First-principles data

SCAN gives ordered PbHf0.5Ti0.5O3 (R3m, #160) a mean electron effective mass of 1.30 electron masses. DFT (PBE) predicts that ordered BaHf0.5Zr0.5O3 (Fm-3m, #225) (uniaxial strain ε = +1.5% along [110]) has a mean electron effective mass of 0.49 electron masses. DFT-LDA gives ordered Sn0.75Si0.25C (P-43m, #215) (ε_biax = +1.6% in the (001) plane) a mean electron effective mass of 0.40 electron masses. RPBE gives C8Si5Zr3 (P3m1, #156) (ε = +2% along [0001], all other strain components zero) a mean electron effective mass of 0.86 electron masses. DFT (PBEsol) predicts that AgGe2O6Sc (R-3, #148) has a mean electron effective mass of 0.41 electron masses. DFT (PBE) predicts that AsBiF12Li2 (P-1, #2) (ε_biax = +1.6% in the (001) plane) (remark: doubtful) has a mean electron effective mass of 2.01 electron masses. DFT (PBEsol) predicts that NbVO5 (Cm) (-3.6% biaxial strain in the (001) plane, other dimensions held) has a mean electron effective mass of 1.38 electron masses. DFT (PBEsol) gives ordered Hf0.75Zr0.25O2 (P2/m, #10) a mean electron effective mass of 0.88 electron masses.